First-principles data

PbNa3K2 (R-3m, rhombohedral)
functional: r2SCAN
plasma frequency ωp: 2.97 eV
rms Fermi velocity ⟨v_F²⟩^(1/2): 5.95 ×10⁵ m/s
bulk resistivity × electron mean free path: 34.3 ×10⁻¹⁶ Ω m²
lowest plasma frequency ωp: 2.15 eV
highest plasma frequency ωp in any direction: 4.15 eV
ρλ along the most favorable axis: 18.4 ×10⁻¹⁶ Ω m²

HgPd2Ca2 (Immm, orthorhombic)
functional: r2SCAN
plasma frequency ωp: 5.17 eV
rms Fermi velocity ⟨v_F²⟩^(1/2): 7.39 ×10⁵ m/s
bulk resistivity × electron mean free path: 14.3 ×10⁻¹⁶ Ω m²
lowest plasma frequency ωp: 4.51 eV
highest plasma frequency ωp in any direction: 6.16 eV
ρλ along the most favorable axis: 10.5 ×10⁻¹⁶ Ω m²

Bi2In6Pt (P-62m, hexagonal)
functional: r2SCAN+rVV10
plasma frequency ωp: 5.01 eV
rms Fermi velocity ⟨v_F²⟩^(1/2): 7.89 ×10⁵ m/s
bulk resistivity × electron mean free path: 16.2 ×10⁻¹⁶ Ω m²
lowest plasma frequency ωp: 4.43 eV
highest plasma frequency ωp in any direction: 5.28 eV
ρλ along the most favorable axis: 14.7 ×10⁻¹⁶ Ω m²

PdLaCaGe2 (C2/m, monoclinic)
functional: r2SCAN
plasma frequency ωp: 2.34 eV
rms Fermi velocity ⟨v_F²⟩^(1/2): 3.46 ×10⁵ m/s
bulk resistivity × electron mean free path: 34.1 ×10⁻¹⁶ Ω m²
lowest plasma frequency ωp: 1.65 eV
highest plasma frequency ωp in any direction: 2.90 eV
ρλ along the most favorable axis: 26.3 ×10⁻¹⁶ Ω m²

InPtMg2La (I4mm, tetragonal)
functional: r2SCAN
plasma frequency ωp: 4.95 eV
rms Fermi velocity ⟨v_F²⟩^(1/2): 6.66 ×10⁵ m/s
bulk resistivity × electron mean free path: 13.8 ×10⁻¹⁶ Ω m²
lowest plasma frequency ωp: 3.59 eV
highest plasma frequency ωp in any direction: 5.51 eV
ρλ along the most favorable axis: 11.2 ×10⁻¹⁶ Ω m²

WRuRhPt (Pmmm)
functional: r2SCAN
plasma frequency ωp: 5.32 eV
rms Fermi velocity ⟨v_F²⟩^(1/2): 4.44 ×10⁵ m/s
bulk resistivity × electron mean free path: 8.67 ×10⁻¹⁶ Ω m²
lowest plasma frequency ωp: 5.13 eV
highest plasma frequency ωp in any direction: 5.56 eV
ρλ along the most favorable axis: 8.61 ×10⁻¹⁶ Ω m²

Ir5MgY2B2 (P4/mbm, tetragonal)
functional: r2SCAN
plasma frequency ωp: 3.48 eV
rms Fermi velocity ⟨v_F²⟩^(1/2): 4.75 ×10⁵ m/s
bulk resistivity × electron mean free path: 21.3 ×10⁻¹⁶ Ω m²
lowest plasma frequency ωp: 3.27 eV
highest plasma frequency ωp in any direction: 3.86 eV
ρλ along the most favorable axis: 17.6 ×10⁻¹⁶ Ω m²

ZrScSeS (R3m, rhombohedral)
functional: r2SCAN
plasma frequency ωp: 3.84 eV
rms Fermi velocity ⟨v_F²⟩^(1/2): 3.70 ×10⁵ m/s
bulk resistivity × electron mean free path: 12.8 ×10⁻¹⁶ Ω m²
lowest plasma frequency ωp: 3.49 eV
highest plasma frequency ωp in any direction: 4.46 eV
ρλ along the most favorable axis: 9.60 ×10⁻¹⁶ Ω m²

SnLa3N (P6_3/mmc, hexagonal)
functional: r2SCAN+rVV10
plasma frequency ωp: 2.40 eV
rms Fermi velocity ⟨v_F²⟩^(1/2): 3.02 ×10⁵ m/s
bulk resistivity × electron mean free path: 29.0 ×10⁻¹⁶ Ω m²
lowest plasma frequency ωp: 2.32 eV
highest plasma frequency ωp in any direction: 2.54 eV
ρλ along the most favorable axis: 24.1 ×10⁻¹⁶ Ω m²

YPt6Al (P4/mmm)
functional: r2SCAN
plasma frequency ωp: 4.24 eV
rms Fermi velocity ⟨v_F²⟩^(1/2): 3.98 ×10⁵ m/s
bulk resistivity × electron mean free path: 12.5 ×10⁻¹⁶ Ω m²
lowest plasma frequency ωp: 3.96 eV
highest plasma frequency ωp in any direction: 4.38 eV
ρλ along the most favorable axis: 11.8 ×10⁻¹⁶ Ω m²

Sr10Bi3Sb3 (P-62m)
functional: r2SCAN+rVV10
plasma frequency ωp: 0.43 eV
rms Fermi velocity ⟨v_F²⟩^(1/2): 2.48 ×10⁵ m/s
bulk resistivity × electron mean free path: 740 ×10⁻¹⁶ Ω m²
lowest plasma frequency ωp: 0.27 eV
highest plasma frequency ωp in any direction: 0.64 eV
ρλ along the most favorable axis: 392 ×10⁻¹⁶ Ω m²

Sn6RhCa2 (Amm2, orthorhombic)
functional: r2SCAN
plasma frequency ωp: 4.36 eV
rms Fermi velocity ⟨v_F²⟩^(1/2): 6.12 ×10⁵ m/s
bulk resistivity × electron mean free path: 17.5 ×10⁻¹⁶ Ω m²
lowest plasma frequency ωp: 2.49 eV
highest plasma frequency ωp in any direction: 5.10 eV
ρλ along the most favorable axis: 13.0 ×10⁻¹⁶ Ω m²